Calculated properties

HfO2:Ca (Pca2₁, 3.12% cation-site substitution, 1.56% of O sites vacant for charge balance), film orientation (111), 0% biaxial strain, Hf31CaO63 simulation cell, one quasi-random structure | HSE06 on r2SCAN+rVV10 geometries (remark: not checked against measurements) | calculated band gap (counting any defect levels): 5.21 eV
Ga-doped, O-deficient anatase TiO2 (2 Ga_Ti + 1 V_O in 16 f.u.), most stable configuration found, cell and ions fully relaxed, P2/m symmetry | LDA (remark: not checked against measurements; its symmetry isn't settled) | calculated band gap: 2.33 eV
O-deficient, Y-doped monoclinic HfO2 (P21/c), 6.25% of cation sites holding Y and 1.56% of O sites empty for charge neutrality, lattice-matched to the polar phase's (001) plane under -3% biaxial strain, own minimum-energy orientation, cation disorder from a single Hf30Y2O63 SQS | LDA (remark: not checked against measurements) | calculated band gap (counting any defect levels): 3.47 eV
brookite TiO2 with 2 Sr for Ti and 2 O vacancies in 8 formula units, most stable configuration found, fully relaxed cell, P21 symmetry | HSE06 on r2SCAN+rVV10 geometries (remark: not checked against measurements; the brookite cell is probably only metastable; the brookite cell is partly reconstructed; the brookite cell's phonons weren't tested) | calculated band gap: 4.49 eV
P42/nmc tetragonal HfO2, Sb on 18.8% of cation sites, compensating O vacancies on 4.69% of O sites, zero external stress, random alloy modelled by one Hf26Sb6O61 SQS | HSE06 on r2SCAN+rVV10 geometries (remark: not checked against measurements; the tetragonal cell is distorted, and is tetragonal only on average) | calculated band gap (counting any defect levels): 4.30 eV
anatase-phase TiO2 with 2 In substituted for Ti and 2 H inserted interstitially in a cell of 8 formula units, most stable configuration found, fully relaxed cell, P1 symmetry | DD-PBE0 on r2SCAN+rVV10 geometries (remark: not checked against measurements) | calculated band gap: 3.74 eV
Ca-doped BaTiO3 perovskite (1 Ca replacing Ba per 8 f.u.), R3m structure at its equilibrium lattice parameters | HSE06 on r2SCAN+rVV10 geometries (remark: not checked against measurements; functionals give different space groups) | calculated band gap: 3.83 eV
antipolar Pbca ZrO2 co-doped with 12.5% Y on the cation sublattice and 6.25% F on the anion sublattice, zero external stress, random alloy modelled by one Zr28Y4O60F4 SQS | r2SCAN (remark: not checked against measurements) | calculated band gap (counting any defect levels): 4.33 eV